According to r2SCAN+rVV10, the reaction C2F3O2* + H* → CF3COOH at a full inhibitor layer of CF3COOH (bound by CF3COOH + OH* → C2O2F3* + H2O; 3.6 per nm²) on amorphous Al2O3 with 7.2 OH per nm² (1.11 nm² cell) (remark: one patch of a glass that a learned potential made; the slab has a lower form) has a Bader net atomic charge of the reacting Al at the saddle point of 2.59 e and a Bader net atomic charge of the reacting H at the saddle point of 0.64 e.